DFT results

Mo(110) with half a monolayer of O adsorbed at three-fold hollows in a (2×1) pattern, surface Mo atom (bonded to O and 9 Mo, and to N of the adsorbate; 1.1 Å below the adsorbate-free surface's top heavy atom) beside adsorbed atomic N, adsorbed at a surface density of 0.89 × 10¹⁴ per cm²; RPBE ΔSCF on r²SCAN+rVV10 geometries; core-level Mo 3d5/2 binding energy (from the Fermi level, calibrated to one measured line): 227.99 eV; core-level Mo 3d5/2 binding-energy shift (relative to the substrate's own line): 0.09 eV